Simulation summary

* Ga2Nb2Ti in #127, zirconium-on-titanium substitution, 1 of 6 replaced: r²SCAN+SOC density of states within about 0.4 eV of the Fermi level 0.704 states/eV per atom
* Al3PdCa2 in #194, strontium-on-calcium substitution, 1 of 12 replaced: r2SCAN meta-GGA density of states within about 0.4 eV of the Fermi level 0.386 states/eV per atom
* Ba2CaMnO6 in Fm-3m, Ru substituting for Mn, 1 in 4: GGA-PBEsol density of states within about 0.4 eV of the Fermi level 0.564 states/eV per atom, spin polarisation near the Fermi level 51.55 %, net spin moment of the cell 4.976 μB, largest spin moment on one atom 1.440 μB
* Al7AuLa2 in #99: r²SCAN+SOC density of states within about 0.4 eV of the Fermi level 0.345 states/eV per atom
* ZrHf3S7Te in #156, yttrium-on-zirconium substitution, 1 of 4 replaced: DFT-LDA density of states within about 0.4 eV of the Fermi level 0.121 states/eV per atom
* 211 MAX phase vanadium aluminum carbide, magnesium-on-vanadium substitution, 1 of 16 replaced: HSEsol density of states within about 0.4 eV of the Fermi level 0.355 states/eV per atom
* GaPtSi in #129: AM05 density of states within about 0.4 eV of the Fermi level 0.323 states/eV per atom
* Mg5Ag2Zn in Pbam, neutral Mg vacancy (next to 4 Ag, 8 Mg and 2 Zn), 32-atom cell: DFT-LDA density of states within about 0.4 eV of the Fermi level 0.293 states/eV per atom
* Pt6HfSc in #123, neutral platinum-site vacancy (next to 2 Hf, 8 Pt and 2 Sc), 32-atom supercell: r2SCAN meta-GGA density of states within about 0.4 eV of the Fermi level 0.390 states/eV per atom
* fcc ruthenium monohydride, titanium-on-ruthenium substitution, 1 of 16 replaced: r2SCAN meta-GGA density of states within about 0.4 eV of the Fermi level 0.562 states/eV per atom
* WV2 in #227, molybdenum-on-vanadium substitution, 1 of 16 replaced: r²SCAN+rVV10 density of states within about 0.4 eV of the Fermi level 0.693 states/eV per atom
* Bi2Pd4Sr3Sb2 in #164, indium-on-bismuth substitution, 1 of 8 replaced: HSEsol density of states within about 0.4 eV of the Fermi level 0.257 states/eV per atom